Simulation summary

monoclinic Pt5 Rh2 (112) (C2/m) by DFT-r2SCAN => surface energy σ 1.80 J m⁻²
cubic Os1 Pa1 (210) (Pm-3m) by DFT-r2SCAN (remark: perhaps lowered by a distortion) => surface energy σ 1.10 J m⁻²